Calculated properties

* Cs4C29 (P2/m), wavelength: 633, thickness: 10: PBEsol, for the best-conducting or the mean polarisation E_pl of the lowest plasmon mode (best-conducting or average polarization) 2.05 eV
* SnAlNb6 (Pm-3): r²SCAN, for the best-conducting or the mean polarisation (remark: above a zero of ε1 at 1.72 eV that is too damped to count) E_pl of the lowest plasmon mode (best-conducting or average polarization) 19.44 eV
* BiBa2Sb2 (Immm): r²SCAN+rVV10, for the best-conducting or the mean polarisation (remark: above a zero of ε1 at 1.07 eV that is too damped to count) E_pl of the lowest plasmon mode (best-conducting or average polarization) 10.49 eV
* Mo3KSe3 (P6_3/m), wavelength: 633, thickness: 10: r²SCAN+rVV10, for the best-conducting or the mean polarisation E_pl of the lowest plasmon mode (best-conducting or average polarization) 0.79 eV, photon energy at which the interband ε_2 reaches 1 for the best-conducting or the mean polarization 1.89 eV
* Au2Sc (I4/mmm): r²SCAN, for the best-conducting or the mean polarisation (remark: above a zero of ε1 at 1.03 eV that is too damped to count) E_pl of the lowest plasmon mode (best-conducting or average polarization) 11.41 eV
* Cu2Tl3Se3 (P4mm), wavelength: 633, thickness: 10: r²SCAN, for the best-conducting or the mean polarisation E_pl of the lowest plasmon mode (best-conducting or average polarization) 0.97 eV
* Hg2CaLi3 (P6/mmm), wavelength: 555, thickness: 10: PBEsol, for the best-conducting or the mean polarisation E_pl of the lowest plasmon mode (best-conducting or average polarization) 4.14 eV
* ScLu3S2Cl4 (P3m1): r²SCAN+rVV10, for the best-conducting or the mean polarisation E_pl of the lowest plasmon mode (best-conducting or average polarization) 3.31 eV
* Zr2NbAu (P42/mmc), wavelength: 633, thickness: 10: r²SCAN, for the best-conducting or the mean polarisation E_pl of the lowest plasmon mode (best-conducting or average polarization) 14.75 eV
* CaGaAl (P-6m2): r²SCAN, for the best-conducting or the mean polarisation E_pl of the lowest plasmon mode (best-conducting or average polarization) 13.22 eV
* Ba2Mg2Hg (I4/mmm): r²SCAN, for the best-conducting or the mean polarisation E_pl of the lowest plasmon mode (best-conducting or average polarization) 6.55 eV
* MoSe2S2 (R-3): r²SCAN, for the best-conducting or the mean polarisation (remark: above a zero of ε1 at 0.62 eV that is too damped to count) E_pl of the lowest plasmon mode (best-conducting or average polarization) 7.06 eV
* TcReTi (P-3m1), wavelength: 633, thickness: 10: PBEsol, for the best-conducting or the mean polarisation (remark: above a zero of ε1 at 0.65 eV that is too damped to count) E_pl of the lowest plasmon mode (best-conducting or average polarization) 10.55 eV
* SnCa (Cmcm): r²SCAN, for the best-conducting or the mean polarisation E_pl of the lowest plasmon mode (best-conducting or average polarization) 0.76 eV
* KSrHg2 (Fm-3m): r²SCAN, for the best-conducting or the mean polarisation (remark: above a zero of ε1 at 3.48 eV that is too damped to count) E_pl of the lowest plasmon mode (best-conducting or average polarization) 6.70 eV
* MgPtGe (F-43m), wavelength: 532, thickness: 10: PBEsol, for the best-conducting or the mean polarisation (remark: above a zero of ε1 at 2.71 eV that is too damped to count) E_pl of the lowest plasmon mode (best-conducting or average polarization) 15.87 eV
* MgPtSi (Pnma): r²SCAN+rVV10, for the best-conducting or the mean polarisation E_pl of the lowest plasmon mode (best-conducting or average polarization) 18.63 eV
* Rh2RbP2 (I4/mmm): r²SCAN, for the best-conducting or the mean polarisation E_pl of the lowest plasmon mode (best-conducting or average polarization) 13.79 eV
* breithauptite (NiSb) (P6_3/mmc): r²SCAN, for the best-conducting or the mean polarisation (remark: above a zero of ε1 at 2.59 eV that is too damped to count) E_pl of the lowest plasmon mode (best-conducting or average polarization) 17.32 eV
* AuNaRb (Pnma): r²SCAN, for the best-conducting or the mean polarisation E_pl of the lowest plasmon mode (best-conducting or average polarization) 2.83 eV
* Rh2HfMg (Fm-3m): r²SCAN, for the best-conducting or the mean polarisation (remark: above a zero of ε1 at 0.48 eV that is too damped to count) E_pl of the lowest plasmon mode (best-conducting or average polarization) 13.62 eV
* ZrSCl (Cmcm): r²SCAN+rVV10, for the best-conducting or the mean polarisation E_pl of the lowest plasmon mode (best-conducting or average polarization) 2.43 eV
* BiPbBaSb (Pmmm): r²SCAN+rVV10, for the best-conducting or the mean polarisation E_pl of the lowest plasmon mode (best-conducting or average polarization) 10.74 eV
* Hg2Mg7Ba (P4/mmm), wavelength: 633, thickness: 10: PBEsol, for the best-conducting or the mean polarisation E_pl of the lowest plasmon mode (best-conducting or average polarization) 9.25 eV